Simulation summary

With ωB97X-D3(BJ), we obtain for gaseous W(C2Me2)(CO)5 (name: (2-butyne)pentacarbonyltungsten) a Hirshfeld charge on the W atom of 0.04 e, a Hirshfeld charge on the 2-butyne ligand of 0.06 e, a least positive Hirshfeld charge on one carbonyl ligand of -0.07 e and a most positive Hirshfeld charge on one carbonyl ligand of 0.00 e.